Within PBEsol ΔSCF on HSE06 geometries, an O atom (bonded to 2 Si at 1.60 to 1.63 Å with an angle of 158°; 4.6 Å from the defect's centre; 1.3 Å into the amorphous SiO2 from the interface) at an O vacancy with added F (charge +1; 5.7 Å into the amorphous SiO2 from the interface) in a stack of a-SiO₂/a-InGaZnO₄ stack (remark: atoms' shifts narrowly missed their lab check; one small model of the interface) is found to have a core-level O 1s binding-energy shift (relative to the same atom without the defect) of 2.23 eV, an initial-state part of the O 1s shift (relative to the same atom without the defect) of 1.50 eV and a final-state (screening) part of the O 1s shift (relative to the same atom without the defect) of 0.73 eV.
An O atom (neighbours Zn at 1.95 Å (which has 4 O), Zn at 2.03 Å (5 O), Zn at 2.11 Å (4 O), In at 2.19 Å (5 O); 1.75 Å from the defect) at an O vacancy (charge +2; the missing O was bonded to 1 In and 2 Zn; nearest metals Zn at 2.2 Å, In at 2.2 Å, Zn at 2.2 Å, Zn at 2.5 Å and Zn at 2.8 Å) in a-In-Zn-O (cation ratio In:Zn = 1:3) was studied in r2SCAN ΔSCF (remark: not checked against measurements; a learned potential made the glass; without the cell's charged background, about 0.2 eV higher per unit of positive charge), where its core-level O 1s binding-energy shift (relative to its element's mean in the defect-free film) equals 0.11 eV.
Within PBEsol ΔSCF on r2SCAN+rVV10 geometries, an O atom (in C11H10Co2O5; bonded to C, and to Hf of the surface; one of 2 alike) of the adsorbed product of the step CCTBA → CO* + C11H10Co2O5* (CCTBA dissociates at its Co-C bond) on bare monoclinic HfO2(-111) (coverage 0.76 per nm²) (remark: not checked against measurements; the product may have lower forms; less sure, as electrons probably drifted into a level that the hole pulls down) is found to have a core-level O 1s binding-energy shift (relative to O bonded to C in gaseous CCTBA) of -0.54 eV.
An O atom (of a hydroxyl; neighbours Ga at 1.97 Å (which has 4 O), Ga at 1.98 Å (5 O), In at 2.42 Å (6 O); H at 0.998 Å; 1.0 Å from the defect) at interstitial H (charge -1; as a hydroxyl; nearest metals Ga at 2.3 Å, Ga at 2.5 Å, Ga at 2.5 Å, Ga at 2.6 Å and In at 3.0 Å) in amorphous In-Ga oxide (In:Ga = 1:2) was studied in HSE06 ΔSCF on r2SCAN geometries (remark: a learned potential made the glass; metals trap two of the electrons, and in HSE06 such forms are almost never as stable as charge +1; includes a lasting rearrangement of the glass; without the cell's charged background, about 0.2 eV higher per unit of positive charge), where its core-level O 1s binding-energy shift (relative to its element's mean in the defect-free film) equals 2.16 eV.